{"formula": "Mg on Hf's site in amorphous Hf41Si11N48", "case": "mean over sites", "xc": "RPBE on r²SCAN geometries", "remark": "not checked against measurements; a learned potential made the glass; sites were chosen for an easy hop of the host's atom", "vacancy binding energy, E_b, with a neighbouring Hf vacancy (positive if attractive) [eV]": -0.34, "E_m (hop into adjacent Hf vacancy) [eV]": 0.47, "difference in vacancy-mediated diffusion activation energy from Hf self-diffusion, taken as barrier difference less vacancy binding energy [eV]": -1.01}